Calculated properties

compound, space group, functional, theoretical band gap [eV]
ordered MoS0.5Te0.75Se0.75, "Pm, no. 6", HSE06 hybrid DFT, 1.06
Zr4Sn4Fe2CoNi, "P4, no. 75", PBEsol+DMFT, 0.00